DFT results

Heusler ZrNi2In (Fm-3m), (110) surface, 8.8 Å film / PBEsol / work function: 4.04 eV
Ti₅Se₄ (I4/m, No. 87), (101) facet, film thickness 12.9 Å / MS-PBEl / work function: 3.35 eV